RPBE predicts that C2H4 adsorbed on Ru(0001), with a quarter layer of O in hcp hollows (2×2) (coverage 0.99 per nm², intact) has a shortest C-Ru bond length between adsorbate and surface of 2.33 Å.